DFT results

silicon, complex formed by substitutional Pt and an interstitial H atom, spin-1/2 center with charge 0, near-Cs symmetry / r2SCAN on HSE06 geometries / total hydrogen spin population 0.01 electrons / total platinum spin population 0.19 electrons / total silicon spin population 0.80 electrons
ferroelectric orthorhombic hafnium oxide, interstitial H atom, charge state 0, total spin 1/2, approximate point group C1 / PBEsol on HSE06 geometries (remark: this charge is never the stable one; the electron may be partly the host's own) / total hydrogen spin population 0.25 electrons / total hafnium spin population 0.41 electrons / total oxygen spin population 0.33 electrons